Computed values

Formula; Symmetry; System; Functional; Result
NbMo₂CN₂(112̄0) slab; P3m1; 8.8 Å film; DFT (PBE); work function φ 4.28 eV
W2Mo2Se7Te; P3m1; -; DFT (PBEsol); "calculated widest gap in the density of states around EF 0.581 eV; calculated electronic gap between occupied and empty levels 0.581 eV"